Within DFT (r2SCAN), LaTiCuSi (lanthanum titanium copper silicide) (space group Cmmm) (spin-restricted) is found to have a calculated band-gap energy of 0.00 eV.

Within r2SCAN+rVV10, YAu4P2F (space group Pm) is found to have a mean atomic volume of 18.1 A^3/atom.

intermetallic ScTi3Fe4Sn4 (space group Pm) was studied in DFT (r2SCAN), where its mean atomic volume equals 17.3 A^3/atom.

TlFeO(CO3) (space group P21/c) was studied in r2SCAN+U, where its largest atom-resolved magnetic moment equals 3.82 Bohr magnetons and its energy of the lowest non-ferromagnetic order relative to the ferromagnetic state equals -193 meV per magnetic atom.

CrNbSe4 (chromium niobium selenide) (space group P3m1) was studied in r2SCAN+rVV10 (remark: the magnetic order is undecided), where its net magnetic moment μ equals 0.00 μ_B/atom.

Within DFT (r2SCAN), Sr2N3H (space group I41md) is found to have a shear modulus μ of 35 GPa and a Young's modulus of 89 GPa.

Within DFT-PBEsol, Mg6Ti8N7 (magnesium titanium nitride) (space group P-3m1) is found to have a shear modulus μ of 75.8 GPa and a Young's modulus of 185 GPa.

Si3BC3S (space group P-3m1) was studied in derived from diffusion Monte Carlo on cohesion (with LDA's fixed nodes) and from the RPA on formation and cohesion (on r2SCAN's orbitals), where its cohesive-energy deficit in the random-phase approximation (RPA) equals 0.35 eV per atom.

CuV2Se4 (copper vanadium selenide) (space group Fd-3m) (j: 0.4, double counting: fixed, bands: r2scan, kelvin: 600) was studied in r2SCAN+DMFT at 600 K with J = 0.4 eV and a fixed double counting, where its relative DMFT spectral weight of the magnetic ions at the poorer gap edge (taken as 0 for no gap or a gap set by a wide band) equals 0.00 %.

CrRuO5 (space group P-1) was studied in r2SCAN+rVV10, where its E_f equals -1.45 eV per atom.

intermetallic YMgCu4 (space group Cmmm) was studied in DFT (r2SCAN), where its net magnetic moment μ equals 0.00 μ_B/atom.

Within hybrid DFT (HSE06), BiAlO3 (bismuth aluminum oxide) (space group Pnma) is found to have a calculated band-gap energy of 3.47 eV.

Within DFT (r2SCAN), MgBe8P6 (magnesium beryllium phosphide) (space group P2/c) is found to have an E_f of -0.40 eV per atom.

Mn2BiTe (manganese bismuth telluride) (space group Pnma) was studied in DFT (r2SCAN), where its mean atomic volume equals 24.4 A^3/atom.

Within r2SCAN+rVV10, BiNbSb2Te6 (space group P-3m1) is found to have a mean atomic volume of 31.3 A^3/atom.

Within DFT (r2SCAN), Ag4Fe2InAlO8 (space group C2/m) is found to have a net magnetic moment μ of 0.00 μ_B/atom.

Within DFT (r2SCAN), Li3In2Se4F (space group Cmc21) is found to have a mean atomic volume of 23.0 A^3/atom.

Within DFT (r2SCAN), TiVN2 (space group R-3m) is found to have a shear modulus μ of 193 GPa and a Young's modulus of 468 GPa.

Within DFT (r2SCAN), intermetallic Mn3Pb (space group Cmcm) is found to have a crystallographic density D_x of 8.52 g/cm³, an E_hull (compound itself excluded from the hull) of 134 meV/atom, a cohesive energy of 2.99 eV per atom and a D(E_F) of 0.59 per eV per atom.

YZrIrO6 (space group P21/c) was studied in DFT (r2SCAN), where its E_f equals -2.60 eV per atom.

Within DFT (r2SCAN), U2TiC2 (uranium titanium carbide) (space group Cmcm) is found to have an E_f of -0.42 eV per atom.

A (10-2)-oriented surface of CuNi4O5 (copper nickel oxide) (space group C2/m) was studied in r2SCAN+U, where its surface energy σ equals 0.96 J/m^2.

Within DFT (r2SCAN), AlO(NO3) (space group Pnma) is found to have a crystallographic density D_x of 2.28 g/cm³, an E_hull (compound itself excluded from the hull) of 41 meV/atom and a cohesive energy of 4.72 eV per atom.

Within r2SCAN+U, Ti3SiO6 (space group P21/m) is found to have a crystallographic density D_x of 4.22 g/cm³ and an E_hull (compound itself excluded from the hull) of 26 meV/atom.